r2SCAN run on Ac2 Hg5 (Cmcm) finished: density = 12.20 g/cm³, E_hull (compound itself excluded from the hull) = 22 meV atom⁻¹, cohesive energy = 1.84 eV/atom, Fermi-level density of states = 0.57 per eV per atom